- CoSi$_{2}$ [Fm-3m, cubic], Pt$_\text{i}$ migration: optB86b-vdW on r²SCAN geometries (remark: not checked against measurements) migration energy for three-dimensional diffusion 2.84 eV, solution energy at the highest saddle point, relative to bulk Pt 2.50 eV
- HfSiO4 [I41/amd], Na migration by the interstitial mechanism, path: the lowest for long-range travel along one line, charge +1: DFT (r2SCAN) (remark: not checked against measurements) migration barrier E$_{m}$ 0.17 eV, pressure derivative of the migration barrier, dE_m/dP 0.5 Å³, strain derivative of the migration barrier for biaxial strain in the (001) plane (tensile positive) -26 meV/%, strain derivative of the migration barrier for uniaxial stress along [100] (tensile strain positive) -12 meV/%
- diffusion of the Si self-interstitial along the metastable form of the coincidence interface of C54 TiSi2(001) with N-terminated wurtzite AlN(000-1), matched at 4:9 surface cells, rotated by 0.1°, AlN strained by 2.5% and 1.9%, with a the shortest axis and c the longest: RPBE (remark: the same calculation in r2SCAN missed its lab check; an idealized interface; the defect's lowest form includes an antisite, and might come apart; the clean interface may be only metastable) migration barrier along [110] 1.14 eV, E$_{m}$ in the plane, perpendicular to [110] 1.14 eV, excess migration barrier over bulk for the easiest direction 1.06 eV, migration barrier in the easiest direction minus the bulk's, plus the segregation energy -1.08 eV
- Al$_{2}$Cu [I4/mcm, tetragonal], vacancy-assisted gallium migration, on Al's site, paired with a vacancy of Al: DFT (r2SCAN) (remark: not checked against measurements; an upper bound; activation energies built on it missed their lab check) barrier to migration parallel to the (110) plane 0.65 eV, upper bound on the barrier to 3D long-range migration, E$_{m}$ 1.00 eV, peak energy of the highest impurity–vacancy exchange step, measured from the most strongly bound impurity–vacancy pair 0.40 eV
- rhodium monovacancy on the mixed rhodium–silicon termination of MnP-type RhSi(010), ideal cut: DFT (PBEsol) (remark: the same calculation in r2SCAN missed its lab check on pure metals' adatoms; a lower path may exist) migration barrier perpendicular to [100] 2.84 eV, E$_{f}$ + E$_{m}$, diffusion ⊥ [100], stoichiometric, 300 °C 3.69 eV
- HfB$_{2}$ [P6/mmm, hexagonal], hafnium vacancy hopping, self-diffusion: RPBE on r²SCAN geometries (remark: not checked against measurements; activation energies built on it missed their lab check) barrier to migration parallel to the (001) plane 6.37 eV, upper bound on the barrier to 3D long-range migration, E$_{m}$ 8.51 eV
- MoN [Pnma, orthorhombic], molybdenum vacancy hopping, self-diffusion, axes b < c < a: DFT (r2SCAN) (remark: not checked against measurements; the perfect host can distort, which makes this less sure; a lower path may be missing; activation energies built on it missed their lab check) migration energy for three-dimensional diffusion 2.62 eV
- diffusion of the Si self-interstitial along the coincidence interface of tetragonal WSi2(110) with Ta-terminated WC-type TaN(0001), matched at 4:9 surface cells, rotated by 0.2°, TaN strained by 3.1% and 2.3%: RPBE (remark: the same calculation in r2SCAN missed its lab check; an idealized interface) migration barrier along [-111] 0.99 eV, E$_{m}$ in the plane, perpendicular to [-111] 1.00 eV, excess migration barrier over bulk for the easiest direction 0.58 eV, migration barrier in the easiest direction minus the bulk's, plus the segregation energy -2.54 eV
- the Al adatom on Al-terminated D023 Al3Zr(112), ideal cut, lowest-energy termination: DFT (r2SCAN) (remark: this method missed its lab check on pure metals' adatoms; may include the magnetism of the slab's underside) migration barrier along [-110] 0.48 eV, diffusion activation energy parallel to [-110], including the defect formation energy, for the stoichiometric crystal at 300 °C 0.88 eV, hopping barrier along [-110] measured from the deepest metastable state on the hop path 0.32 eV, migration barrier perpendicular to [-110] 1.33 eV, E$_{f}$ + E$_{m}$, diffusion ⊥ [-110], stoichiometric, 300 °C 1.73 eV
- AlRu [Pm-3m, cubic], vacancy-assisted iron migration, on Al's site, paired with a vacancy of Al: PBEsol on r²SCAN geometries (remark: not checked against measurements; activation energies built on it missed their lab check) migration energy for three-dimensional diffusion 3.97 eV, peak energy of the highest impurity–vacancy exchange step, measured from the most strongly bound impurity–vacancy pair 3.97 eV
- c-BN, vacancy-assisted diffusion of substitutional gallium on boron sites, path: the lowest for long-range travel, charge -3: DFT (PBEsol) (remark: not checked against measurements) migration barrier E$_{m}$ 3.06 eV, pressure derivative of the migration barrier, dE_m/dP 0.2 Å³, dE_m/dε for in-plane biaxial strain, (001) plane (ε > 0 in tension, min. over orientations) -118 meV/%, dE_m/dε for in-plane biaxial strain, (001) plane (ε > 0 in tension, max. over orientations) 174 meV/%, min. dE_m/dε over orientations (uniaxial stress ∥ [110], tensile ε > 0) -78 meV/%, maximum strain derivative of the migration barrier over orientations, uniaxial stress along [110] (tensile strain positive) 100 meV/%
- diffusion of the Ni self-interstitial along the coincidence interface of Pnma NiSi(010) with two sheets of graphene, matched at 4:21 surface cells, rotated by 12.6°, graphene strained by 2.4% and 1%: r²SCAN+rVV10 (remark: the same calculation in r2SCAN missed its lab check; an idealized interface; a path might leave an antisite behind) migration barrier along [100] 1.03 eV, migration barrier along [00-1] 1.03 eV, excess migration barrier over bulk for the easiest direction -1.04 eV, migration barrier in the easiest direction minus the bulk's, plus the segregation energy -2.33 eV
- GaN, vacancy-assisted diffusion of substitutional oxygen on nitrogen sites, path: the lowest for long-range travel within one plane, charge +2: DFT (PBEsol) (remark: the pair may not be bound; not checked against measurements) migration barrier E$_{m}$ 3.71 eV
- zincblende SiGe, F$_\text{i}$ migration, an ordered alloy, path: the lowest for long-range travel, charge -1: DFT (r2SCAN) (remark: not checked against measurements) migration barrier E$_{m}$ 0.91 eV, pressure derivative of the migration barrier, dE_m/dP 1.1 Å³, dE_m/dε for in-plane biaxial strain, (001) plane (ε > 0 in tension, min. over orientations) -75 meV/%, dE_m/dε for in-plane biaxial strain, (001) plane (ε > 0 in tension, max. over orientations) 26 meV/%, min. dE_m/dε over orientations (uniaxial stress ∥ [110], tensile ε > 0) -104 meV/%, maximum strain derivative of the migration barrier over orientations, uniaxial stress along [110] (tensile strain positive) 33 meV/%
- Al5Mo [R-3c], Al vacancy: DFT (r2SCAN) (remark: this method missed its lab check on diffusion in compounds) basal-plane migration energy 0.52 eV, activation energy for diffusion in the basal plane (formation + migration), stoichiometric crystal at 300 °C 1.45 eV, c-axis migration barrier 0.76 eV, Q∥c (formation plus migration), stoichiometric crystal at 300 °C 1.69 eV
- Zr-site vacancy at the Si/Zr-terminated surface of the CuAl$_{2}$-type Zr$_{2}$Si(211) slab, ideal cut, lowest-energy termination: RPBE (remark: the same calculation in r2SCAN missed its lab check on pure metals' adatoms; its lowest form is Si vacancy plus Si on Zr's site; a lower path may exist; uses lower magnetic states in which it wasn't relaxed; this ideal face wouldn't be stable in equilibrium) migration barrier perpendicular to [-111] 2.71 eV, E$_{f}$ + E$_{m}$, diffusion ⊥ [-111], stoichiometric, 300 °C 3.04 eV, migration energy perpendicular to [-111] referenced to the lowest metastable state on the path 2.48 eV
- Ta$_{2}$N [P-31m, trigonal], Sn$_\text{i}$ migration: RPBE on r²SCAN geometries (remark: not checked against measurements) barrier to migration parallel to the (001) plane 1.38 eV, migration energy for three-dimensional diffusion 2.61 eV, solution energy at the highest saddle point, relative to bulk Sn 10.28 eV
- Ir, F$_\text{i}$ migration, path: the lowest for long-range travel: RPBE migration barrier E$_{m}$ 1.25 eV
- V2N [P-31m], Ru migration by the interstitial mechanism: optB86b-vdW on r²SCAN geometries (remark: not checked against measurements) barrier to migration parallel to the (001) plane 1.89 eV, migration energy for three-dimensional diffusion 2.67 eV, solution energy at the highest saddle point, relative to bulk Ru 6.60 eV
- TiSi2 [Fddd], Mg migration by the vacancy mechanism, on Si's site, paired with a vacancy of Si, axes a < b < c: PBEsol on r²SCAN geometries (remark: not checked against measurements; activation energies built on it missed their lab check) migration energy for three-dimensional diffusion 1.15 eV, peak energy of the highest impurity–vacancy exchange step, measured from the most strongly bound impurity–vacancy pair 0.26 eV
- beta-Ga$_{2}$O$_{3}$ [C2/m, monoclinic], Cl$_\text{i}$ migration, path: the lowest for long-range travel along one line, charge +1: DFT (PBEsol) (remark: not checked against measurements) migration barrier E$_{m}$ 0.13 eV
- Ti adatom on Al-terminated L10 TiAl(100), ideal cut, lowest-energy termination: RPBE (remark: the same calculation in r2SCAN missed its lab check on pure metals' adatoms; uses lower magnetic states in which it wasn't relaxed) migration barrier along [010] 0.32 eV, diffusion activation energy parallel to [010], including the defect formation energy, for the stoichiometric crystal at 300 °C 0.95 eV, migration barrier perpendicular to [010] 0.82 eV, E$_{f}$ + E$_{m}$, diffusion ⊥ [010], stoichiometric, 300 °C 1.46 eV
- diffusion of the Mo self-interstitial along the coincidence interface of tetragonal MoSi2(110) with Si-terminated 3C-SiC(111), matched at 4:9 surface cells, rotated by 0.1°, SiC strained by -2% and -2.3%: DFT (r2SCAN) (remark: this method missed its lab check; an idealized interface; the defect's lowest form includes an antisite, and might come apart; may depend on the cell's width) migration barrier along [-111] 2.52 eV, E$_{m}$ in the plane, perpendicular to [-111] 2.52 eV, excess migration barrier over bulk for the easiest direction 1.14 eV, migration barrier in the easiest direction minus the bulk's, plus the segregation energy -4.41 eV
- HfN [Fm-3m, cubic], Ag$_\text{i}$ migration: optB86b-vdW on r²SCAN geometries (remark: not checked against measurements) migration energy for three-dimensional diffusion 1.86 eV, solution energy at the highest saddle point, relative to bulk Ag 12.62 eV, relative energy of the true interstitial configuration, referenced to the most stable configuration with the atom on a host site 1.42 eV, migration barrier for purely interstitial diffusion, without occupying a host lattice site 0.44 eV